DFT results

With r²SCAN+U, we obtain for MnTi<sub>2</sub>O<sub>5</sub> in Cmcm an elastic shear modulus of 66.0 GPa, a Young's modulus E of 176 GPa, a Poisson's ratio σ of 0.34, a density of 4.04 g cm⁻³, a K of 178 GPa and an A<sub>U</sub> of 0.21. Calculations on BaMg<sub>2</sub>In<sub>2</sub> in P4/mmm with r²SCAN yield a Drude plasma frequency of 4.61 eV, a root-mean-square Fermi velocity of 7.35 ×10⁵ m/s, a figure of merit ρ<sub>0λ</sub> of 17.6 ×10⁻¹⁶ Ω m², a minimum plasma frequency of 4.38 eV, a highest plasma frequency ω<sub>p</sub> in any direction of 5.04 eV and a product of bulk resistivity and mean free path (ρ<sub>0λ</sub>) along the optimal axis of 17.0 ×10⁻¹⁶ Ω m². With r²SCAN, we obtain for Ta4GeC2 in Cmcm an average volume per atom of 13.7 Å^3/atom. Calculations on C10H9BrClNO2 in P21 with r²SCAN+rVV10 yield a Pugh's ratio B/G of 2.15, a longitudinal elastic wave velocity (v<sub>l</sub>) of 3.64 km s⁻¹, a shear wave velocity of 1.95 km s⁻¹, an average speed of sound of 2.18 km s⁻¹, a Debye temp. of 298 K and a minimum lattice thermal conductivity of 0.88 W/mK.